Compound, Space group, Theory, Remark, Net magnetic moment [μB/atom]
MgCr3O6, R3, r2SCAN, the magnetic order is undecided, 0.00
KIr2Cd3In6, No. 191, r2SCAN, -, 0.00
KAgTe, I41/amd, PBE, -, 0.00
Cu2ThO4, I41/a, r2SCAN, -, 0.00
Rb4Hf5O12, No. 164, HSEsol, -, 0.00
LiTiPtIn, F-43m, r2SCAN, -, 0.00
Y2RhAgBi2, No. 122, r²SCAN+rVV10, -, 0.00
Th2Re3Mn, No. 194, r2SCAN, -, 0.00